[r²SCAN] trigonal ScGa2N3 (space group P3m1): calculated density = 5.49 g cm⁻³, decomposition energy (negative if stable) = 35 meV/atom, cohesion energy = 5.14 eV atom⁻¹, Fermi-level density of states = 0.07 per eV per atom
[r²SCAN] monoclinic ScTa3N6 (space group P2_1/c): calculated density = 10.99 g cm⁻³, cohesion energy = 6.97 eV atom⁻¹, Fermi-level density of states = 0.077 per eV per atom
[r2SCAN+rVV10] orthorhombic Mn2SBr2 (space group Cmcm): calculated density = 3.88 g cm⁻³, cohesion energy = 3.67 eV atom⁻¹
[r²SCAN] CsBiMoSe5 (space group P1): calculated density = 5.34 g cm⁻³, decomposition energy (negative if stable) = 49 meV/atom, cohesion energy = 3.35 eV atom⁻¹
[r2SCAN+U+rVV10] tetragonal scheelite BiVO4 (space group I4_1/a): calculated density = 7.13 g cm⁻³; vs measured: BiVO4 (pucherite, Pbcn): density = 6.63 g/cm³ (calculated from unit cell, X-ray)
[r2SCAN+rVV10] tetragonal In4GeSb2Te (space group I-42m): calculated density = 5.59 g cm⁻³, decomposition energy (negative if stable) = 6 meV/atom, cohesion energy = 3.03 eV atom⁻¹
[r²SCAN] Fe8GaGe2 (space group Immm): calculated density = 7.78 g cm⁻³, decomposition energy (negative if stable) = 97 meV/atom, cohesion energy = 4.35 eV atom⁻¹, Fermi-level density of states = 0.50 per eV per atom
[r²SCAN] monoclinic Mn3MoN4 (space group C2/m): calculated density = 6.86 g cm⁻³, decomposition energy (negative if stable) = 3 meV/atom, cohesion energy = 4.92 eV atom⁻¹, Fermi-level density of states = 0.15 per eV per atom
[r2SCAN+U] tetragonal CrMo2O6 (space group P4_2/mnm): calculated density = 5.75 g cm⁻³, decomposition energy (negative if stable) = 4 meV/atom
[rev-vdW-DF2] triclinic BiSbCl8 (space group P-1): calculated density = 3.22 g cm⁻³, decomposition energy (negative if stable) = 21 meV/atom
[r²SCAN] tetragonal Cs2MnInF6 (space group P4_2/mmc): calculated density = 4.93 g cm⁻³, decomposition energy (negative if stable) = 57 meV/atom, cohesion energy = 4.05 eV atom⁻¹
[r²SCAN] tetragonal Nb2V5BeSiB4 (space group P4/mcc): calculated density = 6.03 g cm⁻³, decomposition energy (negative if stable) = 129 meV/atom, cohesion energy = 6.00 eV atom⁻¹, Fermi-level density of states = 0.42 per eV per atom
[r2SCAN+rVV10] triclinic Cu2Ge2Te3 (space group P-1): calculated density = 6.02 g cm⁻³, decomposition energy (negative if stable) = 14 meV/atom, cohesion energy = 3.50 eV atom⁻¹, Fermi-level density of states = 0.30 per eV per atom
[r²SCAN] orthorhombic SiO (space group P222_1): calculated density = 2.33 g cm⁻³, decomposition energy (negative if stable) = 100 meV/atom, cohesion energy = 5.92 eV atom⁻¹; vs measured: SiO (phase not stated): density = 2.15 g/cm³
[r²SCAN] orthorhombic ZrW (space group Imma): calculated density = 11.98 g cm⁻³, decomposition energy (negative if stable) = 228 meV/atom, cohesion energy = 6.70 eV atom⁻¹, Fermi-level density of states = 0.99 per eV per atom
[r2SCAN+rVV10] monoclinic NiHfSe4 (space group P2), nonmagnetic calculation: calculated density = 7.24 g cm⁻³, cohesion energy = 4.62 eV atom⁻¹, Fermi-level density of states = 0.34 per eV per atom
[r²SCAN] hexagonal Al2NbO5 (space group P6_3/mmc): calculated density = 4.07 g cm⁻³, decomposition energy (negative if stable) = 307 meV/atom, cohesion energy = 6.29 eV atom⁻¹, Fermi-level density of states = 0.22 per eV per atom
[r2SCAN+rVV10] monoclinic NbAsO3 (space group C2/c): calculated density = 5.27 g cm⁻³, decomposition energy (negative if stable) = 74 meV/atom, cohesion energy = 5.87 eV atom⁻¹
[r²SCAN] monoclinic Sc2ZrO5 (space group P2_1/c): calculated density = 4.62 g cm⁻³, decomposition energy (negative if stable) = 29 meV/atom, cohesion energy = 7.28 eV atom⁻¹
[r²SCAN] Na2Mg3Pb2 (space group P21/m): calculated density = 4.88 g cm⁻³, cohesion energy = 2.04 eV atom⁻¹, Fermi-level density of states = 0.073 per eV per atom
[r2SCAN+U] Na2FeRh3O7 (space group P63/mmc): calculated density = 6.18 g cm⁻³, decomposition energy (negative if stable) = 28 meV/atom
[r²SCAN] tetragonal BaMoSe4 (space group I4_1/a): calculated density = 4.68 g cm⁻³, cohesion energy = 3.96 eV atom⁻¹
[r²SCAN] Fe6CoRhPt (space group P-3m1): calculated density = 10.09 g cm⁻³, decomposition energy (negative if stable) = 27 meV/atom, cohesion energy = 5.05 eV atom⁻¹, Fermi-level density of states = 0.46 per eV per atom
[r2SCAN+rVV10] orthorhombic In3P2 (space group Cmc2_1): calculated density = 5.22 g cm⁻³, decomposition energy (negative if stable) = 17 meV/atom, cohesion energy = 3.27 eV atom⁻¹, Fermi-level density of states = 0.10 per eV per atom